missing nitrogen atom with 2 added hydrogen atoms near the interface of Si3N4 with the polar faces of GaN, a-Si3N4/GaN(0001) Ga-face, interface 1, 5.1 Å into the a-Si3N4
functional: HSE06
remark: one site in one model; shallow levels aren't counted; the passivant doesn't stay bonded at the defect; includes a wider rearrangement of the stack
q(EF = E_VBM), GaN: 3 e
stable charge state at the CBM of GaN: 1 e

interstitial H near the SiO2/GaN interfaces on both polar faces, a-SiO2/GaN(0001) (Ga face) interface 1, 1.8 Å into the a-SiO2, 1 O bonded at q = +1, 1 Si bonded at q = -1
functional: TASK
remark: one site in one model; shallow levels aren't counted; includes a wider rearrangement of the stack; its depth differs with its charge
q(EF = E_VBM), GaN: 1 e
stable charge state at the CBM of GaN: -1 e